compound, space group, system, method, remark, result
Cu4NiAgAl6, #139, -, PBEsol, -, electronic density of states near the Fermi level (within about 0.4 eV) 0.225 states/eV per atom
PtPdSi, #8, -, PBEsol, -, electronic density of states near the Fermi level (within about 0.4 eV) 0.204 states/eV per atom
Ga3N2As, #156, "point defect V_N (q = 0) (site 3 of 4), periodic cell with 36 atoms", PBEsol, -, electronic density of states near the Fermi level (within about 0.4 eV) 0.196 states/eV per atom
HfTi3Ge2Si6, #5, "point defect V_Si (q = 0) (next to 4 Ge, 1 Hf, 5 Si and 4 Ti), periodic cell with 36 atoms", HSEsol, -, electronic density of states near the Fermi level (within about 0.4 eV) 0.324 states/eV per atom
Au, Im-3m, "Ni substituting for Au, 3.12% Ni", r2SCAN-L, -, electronic density of states near the Fermi level (within about 0.4 eV) 0.341 states/eV per atom
Au2Cu13, #2, -, LDA, -, electronic density of states near the Fermi level (within about 0.4 eV) 0.284 states/eV per atom
ScMnCo2C, P4/mmm, -, HSE12, -, electronic density of states near the Fermi level (within about 0.4 eV) 0.135 states/eV per atom; spin polarization near the Fermi level 32.10 %; maximum spin magnetic moment on a single atom 3.225 Bohr magnetons
CaMg8Al4, #12, "point defect Mg_Al (q = 0), periodic cell with 26 atoms", MS-B86bl, -, electronic density of states near the Fermi level (within about 0.4 eV) 0.385 states/eV per atom
Au2GaTe3, Cc, "I substituting for Te (site 3 of 3), 1 in 18", r2SCAN+SOC, -, electronic density of states near the Fermi level (within about 0.4 eV) 0.354 states/eV per atom
Si5C, P-4m2, "neutral Si vacancy (site 3 of 6), 48-atom cell", HSE06, doubtful, electronic density of states near the Fermi level (within about 0.4 eV) 0.098 states/eV per atom
Ca2NiSn2, #12, -, PBEsol, -, electronic density of states near the Fermi level (within about 0.4 eV) 0.543 states/eV per atom
SrLa5In6, #71, -, r2SCAN+SOC, -, electronic density of states near the Fermi level (within about 0.4 eV) 0.641 states/eV per atom
FeIr3, P4/mmm, "W substituting for Fe, 1 in 8", HSE06, -, electronic density of states near the Fermi level (within about 0.4 eV) 0.639 states/eV per atom; spin polarization near the Fermi level 3.48 %; total spin moment ms of the cell 4.499 Bohr magnetons; maximum spin magnetic moment on a single atom 3.685 Bohr magnetons
Zr6C5O, #12, -, HSEsol, -, electronic density of states near the Fermi level (within about 0.4 eV) 0.177 states/eV per atom
L12-ordered CoPt3, -, "point defect Sn_Co, 1-in-8 replacement", BEEF-vdW, -, electronic density of states near the Fermi level (within about 0.4 eV) 1.231 states/eV per atom; spin polarization near the Fermi level -40.47 %; total spin moment ms of the cell 21.06 Bohr magnetons; maximum spin magnetic moment on a single atom 2.023 Bohr magnetons
Ca2IrB, #160, "point defect V_B (q = 0), periodic cell with 28 atoms", vdW-DF, -, electronic density of states near the Fermi level (within about 0.4 eV) 0.564 states/eV per atom
C40 TaSi2, P6422, "Li substituting for Si, 5.56% Li", r²SCAN, -, electronic density of states near the Fermi level (within about 0.4 eV) 0.259 states/eV per atom
Hf2Zr2TaS10, #164, "point defect O_i (q = 0), periodic cell with 45 atoms", rVV10, -, electronic density of states near the Fermi level (within about 0.4 eV) 0.221 states/eV per atom
Y4AsSe3, Pm-3m, "La substituting for Y (next to 2 As and 4 Se), 1 in 16", r²SCAN, -, electronic density of states near the Fermi level (within about 0.4 eV) 0.428 states/eV per atom
ZrIr2Ni, #123, "point defect Hf_Zr, with 25% hafnium", LAK, -, electronic density of states near the Fermi level (within about 0.4 eV) 0.700 states/eV per atom
Ta3RuSe8, #8, "point defect Sb_Se (site 3 of 4), 1-in-16 replacement", r²SCAN, "doubtful: the cells may differ in a second way, such as a distortion that only some of them made, so their differences needn't come from the stated change", electronic density of states near the Fermi level (within about 0.4 eV) 0.397 states/eV per atom
Nb4Cr3, #191, -, HISS, -, electronic density of states near the Fermi level (within about 0.4 eV) 0.572 states/eV per atom
Pt6Ni5Si, #12, -, SCAN+rVV10, doubtful, electronic density of states near the Fermi level (within about 0.4 eV) 0.528 states/eV per atom
SrPt3Ga2, #191, -, HSE12+SOC, doubtful, electronic density of states near the Fermi level (within about 0.4 eV) 0.174 states/eV per atom
Ag2In3Bi, Fmm2, "neutral Bi vacancy, 36-atom cell", LDA, -, electronic density of states near the Fermi level (within about 0.4 eV) 0.417 states/eV per atom
Zr4Mo4CN7, #6, -, r2SCAN+rVV10, -, electronic density of states near the Fermi level (within about 0.4 eV) 0.389 states/eV per atom
Hf3Nb2Mo3C4, #156, -, SG4, -, electronic density of states near the Fermi level (within about 0.4 eV) 0.700 states/eV per atom
Au3Cu5Sn8, #156, -, r²SCAN, -, electronic density of states near the Fermi level (within about 0.4 eV) 0.326 states/eV per atom
Sn4S3Se2Te3, #156, -, rVV10, -, electronic density of states near the Fermi level (within about 0.4 eV) 0.409 states/eV per atom
LaZrGe, #139, "point defect Sn_Ge, 1-in-10 replacement", HSE06, -, electronic density of states near the Fermi level (within about 0.4 eV) 1.055 states/eV per atom
Ti3Ga5, #47, "point defect V_Ga (q = 0) (site 1 of 4), periodic cell with 32 atoms", r²SCAN, -, electronic density of states near the Fermi level (within about 0.4 eV) 0.526 states/eV per atom
Mg3In2Sn3, #2, "point defect Al_In, 1-in-8 replacement", PBEsol, -, electronic density of states near the Fermi level (within about 0.4 eV) 0.415 states/eV per atom